HSE06 on r²SCAN+rVV10 geometries gives wz-GaN:Ca,Zr with 8.33% Ca and 8.33% Zr as percentages of all cation sites ((0001) film at -2% biaxial strain, one quasi-random Ga40Ca4Zr4N48 cell, lowest unconstrained path found for polarization reversal in 48 formula units) a computed bandgap energy (at the transition state) of 2.95 eV. rev-vdW-DF2 with spin-orbit coupling gives two GaSe-type Ga₂SeTe layers, Se-Ga-Ga-Te (from the bottom) on Te-Ga-Ga-Se (from the bottom), AbbA CbbC stacked (sites lettered from the bottom, anions in capitals) (remark: not checked against measurements) a computed bandgap energy of 0.76 eV. HSE06 hybrid DFT gives m-phase Hf₀.₅Zr₀.₅O₂ (P21/c), Sr dopant at 3.12% of cation sites, O vacancies at 1.56% (charge-compensating) and 3.12% (uncompensated) of O sites (stress-free, one quasi-random Zr16Hf15SrO61 cell) (remark: not checked against measurements) a computed bandgap energy (counting any defect levels) of 1.69 eV. HSE06 on r²SCAN+rVV10 geometries predicts that anatase TiO2 with 1 In for Ti and 1 interstitial H in 16 formula units (lowest arrangement found, stress-free, space group Pm) (remark: not checked against measurements) has a computed bandgap energy of 3.70 eV. GGA-PBEsol gives (Bi, Na) co-doped SrHfO₃ perovskite (1 Bi and 1 Na on Sr sites per 8 f.u.) (lowest arrangement found, stress-free, space group P1) (remark: not checked against measurements; functionals give different space groups) a computed bandgap energy of 4.00 eV. HSE06 on r²SCAN+rVV10 geometries gives (Ca, Hf) co-doped layered hexagonal AlN with 16.7% Ca and 16.7% Hf on the cation sites, layers held flat (clamped to the wurtzite phase's (0001) plane at -1% biaxial strain, one quasi-random Al32Ca8Hf8N48 cell) (remark: this method missed its lab check) a computed bandgap energy (counting any defect levels) of 2.41 eV. DD-PBE0 on r²SCAN+rVV10 geometries predicts that anatase-type TiO₂ with Ti-site co-doping by 2 La and 1 W per 16 formula units (lowest arrangement found, stress-free, space group P1) (remark: not checked against measurements) has a computed bandgap energy of 3.56 eV. HSE06 on r²SCAN+rVV10 geometries predicts that P42/nmc-phase Hf₀.₇₅Zr₀.₂₅O₂ whose cation sites are 6.25% La and whose O sites are 1.56% vacant, the vacancies compensating the dopant (stress-free, one quasi-random Hf23Zr7La2O63 cell) (remark: not checked against measurements; the tetragonal cell is distorted, and is tetragonal only on average) has a computed bandgap energy (counting any defect levels) of 5.41 eV. GGA-PBEsol predicts that an SnS-type monolayer of SnSiS2 (Si and S above, Sn and S below) (relaxed from a polar start) (remark: not checked against measurements; another form is lower than the polar one) has a computed bandgap energy of 0.74 eV. HSE06 on r²SCAN+rVV10 geometries predicts that HfO₂ (polar orthorhombic, No. 29) doped with Mg and Ta on 3.12% and 6.25% of the cation sites respectively (stress-free, one quasi-random Hf29Ta2MgO64 cell, lowest unconstrained path found for polarization reversal in 32 formula units) has a computed bandgap energy (at the transition state) of 5.41 eV. HSE06 on r²SCAN+rVV10 geometries predicts that tetragonal (P42/nmc) Hf0.5Zr0.5O2 with Mg on 6.25% of the cation sites and W on 6.25% of the cation sites (stress-free, one quasi-random Hf14Zr14Mg2W2O64 cell) (remark: not checked against measurements; the tetragonal cell is distorted, and is tetragonal only on average) has a computed bandgap energy (counting any defect levels) of 4.38 eV. r²SCAN+rVV10 predicts that B1-phase GaN with Ca occupying 33.3% and Nb occupying 16.7% of cation sites (stress-free, one quasi-random Ga24Ca16Nb8N48 cell) (remark: the same calculation in HSE06 missed its lab check) has a computed bandgap energy (counting any defect levels) of 1.72 eV. HSE06 on r²SCAN+rVV10 geometries predicts that charge-compensated wurtzite Al₀.₇₅Sc₀.₂₅N with 2.08% of the cation sites and 2.08% of the N sites vacant (stress-free, one quasi-random Al35Sc12N47 cell, uniform polarization reversal through the layered hexagonal structure) has a computed bandgap energy (at the transition state) of 2.33 eV. HSE06 on r²SCAN+rVV10 geometries gives HfO₂ (polar orthorhombic, No. 29) doped with Sr and Ta on 6.25% and 12.5% of the cation sites respectively (stress-free, one quasi-random Hf26Ta4Sr2O64 cell) (remark: not checked against measurements) a computed bandgap energy (counting any defect levels) of 5.20 eV. DD-PBE0 on r²SCAN+rVV10 geometries predicts that rutile-structured TiO₂ with Ti-site co-substitution of 1 Zn and 2 Sb per 16-f.u. supercell (lowest arrangement found, stress-free, space group P1) (remark: not checked against measurements; the rutile cell can't hold a distortion that may lower it; its symmetry isn't settled) has a computed bandgap energy of 3.17 eV. HSE06 on r²SCAN+rVV10 geometries predicts that antipolar orthorhombic (Pbca) ZrO₂ co-doped with 6.25 cat.% Mg and 6.25 cat.% W (stress-free, one quasi-random Zr28Mg2W2O64 cell) (remark: not checked against measurements) has a computed bandgap energy (counting any defect levels) of 4.05 eV.